DFT results

ferroelectric orthorhombic hafnium oxide, native oxygen interstitial, q = +1, S = 1/2, approximately C1 symmetry | r²SCAN on HSE06 geometries (remark: this charge is never the stable one; the electron may be partly the host's own) | total spin-up minus spin-down population of the Hf atoms -0.01 electrons | total spin-up minus spin-down population of the O atoms 1.01 electrons
zircon-type hafnium silicate, complex of a vacancy on the oxygen sublattice and a vacancy on the hafnium sublattice, -3 charge state, S = 1/2, symmetry close to Cs | PBEsol on HSE06 geometries | total spin-up minus spin-down population of the Hf atoms 0.07 electrons | total spin-up minus spin-down population of the O atoms 0.33 electrons | total spin-up minus spin-down population of the Si atoms 0.59 electrons
quartz (silica) [P3221, #154], complex of a vacancy on the oxygen sublattice and a hafnium substitutional on silicon, q = +1, S = 1/2, approximately C1 symmetry | PBEsol on HSE06 geometries (remark: this charge is never the stable one) | total spin-up minus spin-down population of the Hf atoms 0.28 electrons | total spin-up minus spin-down population of the O atoms 0.30 electrons | total spin-up minus spin-down population of the Si atoms 0.42 electrons
HfZrO4 [Pc], N on O's site, polar orthorhombic phase, Hf and Zr in alternate (001) planes, charge 0, spin 1/2, on the O site with 2 Hf and 1 Zr at a mean 2.11 Å, about C1 symmetry | PBEsol on HSE06 geometries (remark: this charge is never the stable one) | total spin-up minus spin-down population of the Hf atoms 0.00 electrons | total spin-up minus spin-down population of the N atoms 0.76 electrons | total spin-up minus spin-down population of the O atoms 0.25 electrons | total spin-up minus spin-down population of the Zr atoms -0.01 electrons
diamond cubic silicon, hafnium at an interstitial site, q = 0, S = 1, approx. C3v | DD-PBE0 on HSE06 geometries (remark: the ground state is unsure; sensitive to the k-mesh) | total spin-up minus spin-down population of the Hf atoms 0.42 electrons | total spin-up minus spin-down population of the Si atoms 1.58 electrons